First-principles data

Formula  System  Method  Remark  Calculated change in the band gap on doping (between the host-like band edges) [eV]
I-substituted 2H-MoSe2 (P63/mmc, 6.25% of the Se sublattice, 2.0×10²¹ dopants/cm³)  bulk layered crystal, periodic array of neutral dopants, at the undoped r2SCAN+rVV10 lattice, no spin-orbit coupling  TASK on r²SCAN+rVV10 geometries  the same calculation in HSE06 missed its lab check  -0.192
B-doped GaN (P63mc, 6.25% of Ga sites substituted, 2.7×10²¹ cm⁻³)  periodic array of neutral dopants, at the undoped r2SCAN lattice, no spin-orbit coupling  DFT-r2SCAN  the same calculation in HSE06 missed its lab check  -0.142
BAs (F-43m) with Ge on 6.25% of the B sites (2.3×10²¹ cm⁻³)  periodic array of neutral dopants, at the undoped r2SCAN lattice, no spin-orbit coupling  DFT-r2SCAN  the same calculation in HSE06 missed its lab check  -0.148
2H-phase WSe2 (P63/mmc) with 2.08% Sb-for-Se substitution (dopant concentration 6.7×10²⁰ cm⁻³)  bulk layered crystal, periodic array of neutral dopants, at the undoped r2SCAN+rVV10 lattice, no spin-orbit coupling  LAK on r²SCAN+rVV10 geometries  the same calculation in HSE06 missed its lab check  -0.050